{"compound": "trigonal Mo1 S2 Te2 W1", "space_group": "P3m1, no. 156", "system": "neutral S vacancy (VS) (next to 3 Mo), 24-site supercell, all Δμ = 0 relative to the elemental phases", "method": "rev-vdW-DF2", "energy of formation [eV]": 3.63}
{"compound": "monoclinic As1 Li1 Se2", "space_group": "C2/m, no. 12", "system": "neutral Li self-interstitial (Liᵢ), supercell of 32 atoms", "method": "DFT-r2SCAN", "largest displacement of a host atom [angstrom]": 0.352}
{"compound": "SnSi3C4", "space_group": "P-43m", "system": "neutral C-on-Si antisite, 32-atom cell", "method": "DFT-PBE", "calculated largest energy gap near the Fermi level [eV]": 1.654, "calculated HOMO-LUMO energy gap ΔE_HL [eV]": 1.654}
{"compound": "monoclinic Ge1 Sb2 Se5 Sn1", "space_group": "Cm, no. 8", "method": "DFT-PBE", "average distance from Se to its 4 nearest neighbors [angstrom]": 2.891}
{"compound": "ilmenite zinc tin trioxide", "system": "substitutional Al impurity at the Sn site (AlSn), site fraction 1/8", "method": "PET-OMat-S (machine-learned potential)", "substitutional energy [eV]": -2.11}
{"compound": "rhombohedral Ga1 N2 Sc1", "space_group": "R3̄m, no. 166", "system": "(112̄0) facet, 6.2 Å thick", "method": "DFT (LDA)", "electron affinity [eV]": 3.32}
{"compound": "MgLuLi2", "space_group": "Fm-3m", "system": "(110) surface, 12.5 Å film", "method": "WC", "remark": "doubtful: it includes the strain energy of another functional's geometry", "E_surf [J m⁻²]": 0.87}
{"compound": "HfZr2TiO8", "space_group": "I-42m", "system": "V substituting for Ti, 1 in 4", "method": "DFT-PBE", "unit-cell parameter a [angstrom]": 5.061, "c lattice constant [angstrom]": 10.54, "avg. dopant–NN distance (4 neighbors) [angstrom]": 1.831, "volume change per atom [%]": -0.027}
{"compound": "cubic titanium monohydride (TiH)", "space_group": "Fm3̄m, no. 225", "system": "substitutional Hf impurity at the Ti site (HfTi), site fraction 1/16", "method": "DFT-PBEsol", "electronic density of states near the Fermi level (within about 0.4 eV) [states/eV per atom]": 0.852}
{"compound": "trigonal As1 Cd2 Cl1", "space_group": "P3m1, no. 156", "system": "(112̄0) facet, 6.8 Å thick", "method": "PBE+D3(BJ)", "remark": "doubtful: it includes the strain energy of another functional's geometry", "E_surf [J m⁻²]": 0.34}
{"compound": "O4 Si1 Sn1", "system": "film with its surfaces parallel to the (010) planes, ~9 Å thick ({100} of the parent tetragonal lattice)", "method": "GLLB-SC", "calculated min. direct gap [eV]": 4.518}
{"compound": "hexagonal Cu1 Ni1", "space_group": "P6̄m2, no. 187", "system": "(112̄0) facet, 3.7 Å thick", "method": "DFT-PBEsol", "electronic density of states near the Fermi level (within about 0.2 eV) [states/eV per atom]": 1.596}